Simulation summary

crystal, space group, system, method, remark, result
InLa3O6(0001) surface, "R-3, #148", -, r2SCAN meta-GGA, perhaps lowered by a distortion, surface energy 1.03 J/m²
In2K5SbTe4S4, "P-42m, #111", -, r2SCAN+rVV10, -, theoretical direct band gap 1.80 eV
pentasodium aluminate, "Pmmn, #59", -, r2SCAN meta-GGA, -, B0 63 GPa
TlGeAsO6, "P-31c, #163", -, r2SCAN+rVV10, -, net spin moment 0.00 μB per atom
GaMn11Ge11BO36, "P1, #1", -, HSE06 hybrid DFT, the magnetic order is undecided, largest atomic magnetic moment 4.23 Bohr magnetons; magnetisation μ0M 0.08 T; energetic preference for ferromagnetism over the lowest-lying alternative ordering -21 meV per magnetic atom
Be2MgTe3, "Cmc2_1, #36", -, r2SCAN+rVV10, -, theoretical density 4.58 g/cc; decomposition energy (negative if stable) 34 meV per atom; cohesive energy per atom 3.47 eV atom⁻¹
Zn2Ni20MoB6, "Imm2, #44", -, r2SCAN meta-GGA, the magnetic order is undecided, net spin moment 0.03 μB per atom
MnFeCo2Al4, R-3m, -, r2SCAN meta-GGA, -, average volume per atom 12.0 Å^3/atom
Sn3Co22Pa5, "P3m1, #156", -, r2SCAN meta-GGA, -, net spin moment 0.90 μB per atom
hexagonal GaHoO3(11-20) surface, "P6_3cm, #185", -, r2SCAN meta-GGA, 4f levels left out, VBM depth below vacuum 6.19 eV
CuSr2LiAs2, "Pmmn, #59", -, a fit to the RPA's screening (on r2SCAN's bands), -, inverse screening length 1.21 Å⁻¹
AlZn4Cd11PTe15, "Cm, #8", -, HSE06 hybrid DFT, -, theoretical density 5.50 g/cc; decomposition energy (negative if stable) 45 meV per atom
Zr12Pd8N9, "R-3, #148", -, r2SCAN meta-GGA, -, theoretical density 8.48 g/cc; cohesive energy per atom 6.34 eV atom⁻¹; density of states at the Fermi level 0.341 per eV per atom
Ga4Zn2La(110) surface, "P-4m2, #115", -, DFT (PBEsol), -, surface energy 0.62 J/m²
Re3BC, Cmcm, -, r2SCAN meta-GGA, -, E_form 0.13 eV atom⁻¹
Pm31YbN31S, P-1, -, HSEsol, -, E_form -1.63 eV atom⁻¹
In5Cd2Pt4Cs, "P4/nmm, #129", -, r2SCAN+rVV10, -, theoretical density 10.11 g/cc; cohesive energy per atom 3.88 eV atom⁻¹; density of states at the Fermi level 0.30 per eV per atom
SrB2S4, P21/c, -, "the study of doping limits (r2SCAN, against HSE06's band edges)", -, EC − EF at the n-type doping limit 1.63 eV; p-type Fermi-level pinning energy above the valence-band maximum 0.16 eV; larger of the n-type and p-type doping limits 1.63 eV
Ti3TaO3N, Amm2, -, r2SCAN meta-GGA, -, rigidity modulus 156 GPa; Young's modulus E 386 GPa
V2Ti4TlO4N4, "P2_1/m, #11", without spin polarization, r2SCAN meta-GGA, -, theoretical density 5.88 g/cc; cohesive energy per atom 6.15 eV atom⁻¹; density of states at the Fermi level 0.445 per eV per atom
Co3FeTi2Ge2, "Pn-3m, #224", -, r2SCAN meta-GGA, the magnetic order is undecided, net spin moment 0.38 μB per atom
Nb2Sn2O7(51-1) surface, "C2/c, #15", -, r2SCAN+rVV10, -, surface energy 0.78 J/m²
Co2ScP2, "I4/mmm, #139", -, r2SCAN meta-GGA, -, average volume per atom 12.7 Å^3/atom
PbSiC2(01-11) surface, "P3m1, #156", -, r2SCAN meta-GGA, may be polar, surface energy 0.52 J/m²
Al4BeB2O10, "P2_1/c, #14", -, r2SCAN meta-GGA, -, E_form -3.03 eV atom⁻¹
orthorhombic TiLa2O5, -, -, HSE06 hybrid DFT, -, theoretical bandgap energy 5.13 eV
CsCl-type AlPd, -, -, r2SCAN meta-GGA, -, net spin moment 0.00 μB per atom
dicobalt germanide, "I4/mmm, #139", -, r2SCAN meta-GGA, -, average volume per atom 11.8 Å^3/atom
Zr2HfO6, "Pca2_1, #29", -, r2SCAN meta-GGA, -, E_form -3.74 eV atom⁻¹
ZnCaO2, "R-3m, #166", -, HSEsol, -, average volume per atom 15.6 Å^3/atom
BiSrSbO6, "P312, #149", -, HSE06 hybrid DFT, -, theoretical direct band gap 3.60 eV; theoretical band gap with SOC 3.49 eV; theoretical density 6.24 g/cc; decomposition energy (negative if stable) 16 meV per atom
InBrCl2(111) surface, "Fddd, #70", atoms: as cut, "HSE06, as a correction to r2SCAN+rVV10", -, HSE06 ionization potential 8.56 eV; HSE06 electron affinity 4.40 eV